formula; space group; theory; N(EF) [per eV per atom]
Sn3Pt12V; P4/mmm, No. 123; r²SCAN; 0.38
SnZr3CN; P-3m1, No. 164; r²SCAN; 0.22